Simulation summary

Cl4Zr in P2/c, No. 13 by rev-vdW-DF2 (remark: has imaginary modes) → shortest Cl-Cl distance 3.335 Å, shortest Cl-Zr distance 2.330 Å
Cl3MoO in P21/c, No. 14 by rev-vdW-DF2 (remark: has imaginary modes; open d shells are described poorly without a U) → shortest Cl-Cl distance 3.247 Å, shortest Cl-Mo distance 2.285 Å, shortest Cl-O distance 3.120 Å, shortest Mo-O distance 1.661 Å, shortest O-O distance 3.183 Å
Cl3W in R-3, No. 148 by rev-vdW-DF2 (remark: has imaginary modes; open d shells are described poorly without a U) → shortest Cl-Cl distance 3.140 Å, shortest Cl-W distance 2.391 Å, shortest W-W distance 2.866 Å
CdCl2-type Cl2Ni by rev-vdW-DF2 (remark: open d shells are described poorly without a U) → shortest Cl-Cl distance 3.297 Å, shortest Cl-Ni distance 2.390 Å